orthorhombic Ga₂IrBa (Cmcm)
functional: DFT (PBEsol)
remark: doubtful
density of states within about 0.2 eV of the Fermi level: 0.511 states/eV per atom

hexagonal GaHf₄GeB₂ (P6̄m2), in the unit cell of Hf₄GaGeC₂
functional: OFR2
density of states within about 0.2 eV of the Fermi level: 0.511 states/eV per atom

La2Rh2PdSn3 (Amm2)
functional: MVS
density of states within about 0.2 eV of the Fermi level: 0.592 states/eV per atom

LuAu2 (P6/mmm), +3.6% uniaxial strain along [0001], other dimensions held
functional: vdW-DF-cx
density of states within about 0.2 eV of the Fermi level: 0.594 states/eV per atom
mean Fermi velocity: 6.111 10⁵ m/s
uniaxial stress, positive in tension: 5.031 GPa

tetragonal In₂Ir₂Ca (I4/mmm), uniaxial [001] strain of +3%
functional: WC
density of states within about 0.2 eV of the Fermi level: 0.474 states/eV per atom

orthorhombic Al₄AgCoSc₂ (Amm2)
functional: DFT (PBEsol)
density of states within about 0.2 eV of the Fermi level: 0.470 states/eV per atom

tetragonal Cu₅CrAs (P4/mmm)
functional: DFT (PBEsol)
remark: not the ground state
density of states within about 0.2 eV of the Fermi level: 0.571 states/eV per atom
spin polarisation near the Fermi level: 7.29 %
largest spin moment on one atom: 3.243 μB
magnetocrystalline anisotropy per volume (positive for an easy axis): -0.143 MJ/m³
orbital moment of the most magnetic element: -0.018 μB

orthorhombic CoIn₄ (Ibam)
functional: HSE06 hybrid DFT
density of states within about 0.2 eV of the Fermi level: 0.330 states/eV per atom

orthorhombic Al₅CuAg₂ (Cmmm), under biaxial strain of -2.25% in the (010) plane, other dimensions fixed
functional: DFT-LDA
density of states within about 0.2 eV of the Fermi level: 0.331 states/eV per atom

Li3MgAl4 (P-4m2), on the lattice of Li3MgIn4
functional: DFT (PBEsol)
density of states within about 0.2 eV of the Fermi level: 0.401 states/eV per atom

tetragonal Pt₆CoFe (I4/mmm)
functional: r2SCAN meta-GGA
density of states within about 0.2 eV of the Fermi level: 0.708 states/eV per atom
spin polarisation near the Fermi level: -12.21 %
largest spin moment on one atom: 3.393 μB

rhombohedral Sn₂KAs₂ (R3̄m)
functional: DFT (PBEsol)
density of states within about 0.2 eV of the Fermi level: 0.361 states/eV per atom